Simulation summary

oxygen vacancy close to the Ge(001)–GeO2 interface in structural model 2, 1.5 Å into the Ge from interface 1, total charge 0, reaction: Ge-Ge + H2O → Ge-OH + H-Ge / HSE06 (remark: one path at one site in one model; the products have a lower arrangement; not checked against measurements) / relative energy of the final state (zero: separated neutral site and H2O gas molecule): 1.28 eV